formula  symmetry  case  functional  result
antifluorite Li2S  Fm-3m  at a temperature of 300 K  DFT (r2SCAN)  third-order anharmonic force in classically sampled thermal configurations as a percent of the harmonic force 23; percentage contribution of four-phonon processes to the scattering of heat-carrying phonons 9; tunnelling contribution as a percentage of thermal conductivity 2
AlSr3HO4  I4/mcm  at a temperature of 300 K  DFT (r2SCAN)  third-order anharmonic force in classically sampled thermal configurations as a percent of the harmonic force 15; percentage contribution of four-phonon processes to the scattering of heat-carrying phonons 24; tunnelling contribution as a percentage of thermal conductivity 19
PbB2O3F2  P31m  at 300 K  DFT (r2SCAN)  third-order anharmonic force in classically sampled thermal configurations as a percent of the harmonic force 12; percentage contribution of four-phonon processes to the scattering of heat-carrying phonons 15; tunnelling contribution as a percentage of thermal conductivity 2
Ca3Sr2As4  P21/c  at a temperature of 300 K  r2SCAN+rVV10  third-order anharmonic force in classically sampled thermal configurations as a percent of the harmonic force 18; percentage contribution of four-phonon processes to the scattering of heat-carrying phonons 11; tunnelling contribution as a percentage of thermal conductivity 12
AlZnBS4  I-4  at a temperature of 300 K  DFT (r2SCAN)  third-order anharmonic force in classically sampled thermal configurations as a percent of the harmonic force 15; percentage contribution of four-phonon processes to the scattering of heat-carrying phonons 5; tunnelling contribution as a percentage of thermal conductivity 1
InAs  -  at a temperature of 300 K  r2SCAN+rVV10  third-order anharmonic force in classically sampled thermal configurations as a percent of the harmonic force 19; percentage contribution of four-phonon processes to the scattering of heat-carrying phonons 24; tunnelling contribution as a percentage of thermal conductivity 1
Al2SeO6  Pnnm  at a temperature of 300 K  DFT (r2SCAN)  third-order anharmonic force in classically sampled thermal configurations as a percent of the harmonic force 10; percentage contribution of four-phonon processes to the scattering of heat-carrying phonons 2; tunnelling contribution as a percentage of thermal conductivity 1
HfS2  R-3m  at 600 K  r2SCAN+rVV10  third-order anharmonic force in classically sampled thermal configurations as a percent of the harmonic force 23; percentage contribution of four-phonon processes to the scattering of heat-carrying phonons 15; tunnelling contribution as a percentage of thermal conductivity 3
Ba6TeSe3S2  C2/m  at a temperature of 300 K  r2SCAN+rVV10  third-order anharmonic force in classically sampled thermal configurations as a percent of the harmonic force 19; percentage contribution of four-phonon processes to the scattering of heat-carrying phonons 8; tunnelling contribution as a percentage of thermal conductivity 6
6H-CdI2  P-3m1  at a temperature of 300 K  r2SCAN+rVV10  third-order anharmonic force in classically sampled thermal configurations as a percent of the harmonic force 25; percentage contribution of four-phonon processes to the scattering of heat-carrying phonons 10; tunnelling contribution as a percentage of thermal conductivity 10
Fe2RbS3  Cmcm  at a temperature of 300 K  DFT (r2SCAN)  third-order anharmonic force in classically sampled thermal configurations as a percent of the harmonic force 21; percentage contribution of four-phonon processes to the scattering of heat-carrying phonons 20; tunnelling contribution as a percentage of thermal conductivity 9
YSc2N3  Immm  at 300 K  DFT (r2SCAN)  third-order anharmonic force in classically sampled thermal configurations as a percent of the harmonic force 11; percentage contribution of four-phonon processes to the scattering of heat-carrying phonons 10; tunnelling contribution as a percentage of thermal conductivity 4
Ga2Al4O9  P-3c1  at 600 K  DFT (r2SCAN)  third-order anharmonic force in classically sampled thermal configurations as a percent of the harmonic force 16; percentage contribution of four-phonon processes to the scattering of heat-carrying phonons 6; tunnelling contribution as a percentage of thermal conductivity 17
Mg5CaS6  C2/m  at a temperature of 600 K  DFT (r2SCAN)  third-order anharmonic force in classically sampled thermal configurations as a percent of the harmonic force 25; percentage contribution of four-phonon processes to the scattering of heat-carrying phonons 20
MoErO4Cl  C2/m  at a temperature of 300 K  DFT (r2SCAN)  third-order anharmonic force in classically sampled thermal configurations as a percent of the harmonic force 14; percentage contribution of four-phonon processes to the scattering of heat-carrying phonons 20; tunnelling contribution as a percentage of thermal conductivity 20
Heusler AlVFe2  -  at a temperature of 300 K  DFT (r2SCAN)  third-order anharmonic force in classically sampled thermal configurations as a percent of the harmonic force 9; percentage contribution of four-phonon processes to the scattering of heat-carrying phonons 6; tunnelling contribution as a percentage of thermal conductivity 0.00
ordered Hf0.875Ti0.125O2  P1  at a temperature of 600 K  DFT (r2SCAN)  third-order anharmonic force in classically sampled thermal configurations as a percent of the harmonic force 17; percentage contribution of four-phonon processes to the scattering of heat-carrying phonons 14; tunnelling contribution as a percentage of thermal conductivity 36
Pd4Ti2HfSb4  I-42m  at a temperature of 300 K  DFT (r2SCAN)  third-order anharmonic force in classically sampled thermal configurations as a percent of the harmonic force 16; percentage contribution of four-phonon processes to the scattering of heat-carrying phonons 4; tunnelling contribution as a percentage of thermal conductivity 1
Cr4AlNiS8  F-43m  at a temperature of 600 K  DFT (r2SCAN)  third-order anharmonic force in classically sampled thermal configurations as a percent of the harmonic force 24; percentage contribution of four-phonon processes to the scattering of heat-carrying phonons 12; tunnelling contribution as a percentage of thermal conductivity 4
post-aragonite BaCO3  -  at a temperature of 300 K  DFT (r2SCAN)  third-order anharmonic force in classically sampled thermal configurations as a percent of the harmonic force 13; percentage contribution of four-phonon processes to the scattering of heat-carrying phonons 27; tunnelling contribution as a percentage of thermal conductivity 17
Be2MgAs2  P-3m1  at a temperature of 300 K  DFT (r2SCAN)  third-order anharmonic force in classically sampled thermal configurations as a percent of the harmonic force 21; percentage contribution of four-phonon processes to the scattering of heat-carrying phonons 14; tunnelling contribution as a percentage of thermal conductivity 1
Ir2NiF9  P321  at a temperature of 300 K  r2SCAN+U  third-order anharmonic force in classically sampled thermal configurations as a percent of the harmonic force 17; percentage contribution of four-phonon processes to the scattering of heat-carrying phonons 14; tunnelling contribution as a percentage of thermal conductivity 12
MoWTe2S2  P-6m2  at a temperature of 300 K  r2SCAN+rVV10  third-order anharmonic force in classically sampled thermal configurations as a percent of the harmonic force 13; percentage contribution of four-phonon processes to the scattering of heat-carrying phonons 5; tunnelling contribution as a percentage of thermal conductivity 0.00
SrVO5P  C2/c  at a temperature of 300 K  r2SCAN+U  third-order anharmonic force in classically sampled thermal configurations as a percent of the harmonic force 15; percentage contribution of four-phonon processes to the scattering of heat-carrying phonons 7; tunnelling contribution as a percentage of thermal conductivity 10